Calculated properties

PBE+D3(BJ) gives a freestanding sheet of InGaSe2 (180°-twisted bilayer, Se-on-Ga stacking) a lattice constant a of 3.898 Å, a mean distance to the nearest neighbour of 2.574 Å, a height between the outermost atoms of 13.32 Å and a spacing of the two layers' centres of 8.201 Å.
PBE+D3(BJ) gives a freestanding sheet of BiSbSTe2 (2L, parallel, top-layer Te over bottom-layer Sb) a lattice constant a of 4.165 Å, a mean distance to the nearest neighbour of 2.957 Å, a height between the outermost atoms of 16.98 Å and a spacing of the two layers' centres of 10.02 Å.
r²SCAN gives TiNbCN (P3m1, no. 156) a lattice constant a of 3.025 Å, a lattice constant c of 5.270 Å, a density of 6.633 g/cm³, a mean distance to the nearest neighbour of 2.167 Å and a mean distance from Ti to its 6 nearest neighbours of 2.171 Å.
PBE+D3(BJ) predicts that a freestanding sheet of InGaSeTe (180°-twisted bilayer, Se-on-In stacking) has a lattice constant a of 4.039 Å, a mean distance to the nearest neighbour of 2.639 Å, a height between the outermost atoms of 13.65 Å and a spacing of the two layers' centres of 8.411 Å.